Calculated properties

Task: estimate the binary-encounter-Bethe (BEB) theory on G0W0 levels//ωB97X-D3(BJ) result for gaseous Zr(OMe)4(NHMe2) (name: (dimethylamine)tetramethoxozirconium) (remark: not checked against measurements).
Answer: total electron-impact ionization cross section at 70 eV 34.0 Å², total electron-impact ionization cross section at 100 eV 33.6 Å², total electron-impact ionization cross section at 200 eV 27.3 Å², total electron-impact ionization cross section at 500 eV 16.3 Å² and total electron-impact ionization cross section at 1000 eV 9.94 Å²

Q: What does binary-encounter-Bethe (BEB) theory on G0W0 levels//ωB97X-D3(BJ) give for gaseous Si(nPr)(OMe) (name: methoxo(propyl)silicon) (remark: not checked against measurements)?
A: The total electron-impact ionization cross section at 70 eV is 17.5 Å², the total electron-impact ionization cross section at 100 eV is 16.8 Å², the total electron-impact ionization cross section at 200 eV is 13.2 Å², the total electron-impact ionization cross section at 500 eV is 7.66 Å² and the total electron-impact ionization cross section at 1000 eV is 4.62 Å².

Q: What does binary-encounter-Bethe (BEB) theory on G0W0 levels//ωB97X-D3(BJ) give for gaseous CoCl2(NMe3) (name: dichloro(trimethylamine)cobalt) (remark: not checked against measurements)?
A: The total electron-impact ionization cross section at 70 eV is 20.6 Å², the total electron-impact ionization cross section at 100 eV is 20.4 Å², the total electron-impact ionization cross section at 200 eV is 16.8 Å², the total electron-impact ionization cross section at 500 eV is 10.2 Å² and the total electron-impact ionization cross section at 1000 eV is 6.32 Å².

Q: What does binary-encounter-Bethe (BEB) theory on G0W0 levels//ωB97X-D3(BJ) give for gaseous HfCl3(dmp) (name: trichloro(3-dimethylaminopropyl)hafnium) (remark: not checked against measurements)?
A: The total electron-impact ionization cross section at 70 eV is 31.3 Å², the total electron-impact ionization cross section at 100 eV is 30.1 Å², the total electron-impact ionization cross section at 200 eV is 23.5 Å², the total electron-impact ionization cross section at 500 eV is 13.6 Å² and the total electron-impact ionization cross section at 1000 eV is 8.20 Å².